| formula | symmetry | case | method | cell volume per atom [Å³ per atom] |
|---|---|---|---|---|
| In₃Al₂AsSb₄ | R3m, #160 | 3 GPa | r²SCAN | 29.8 |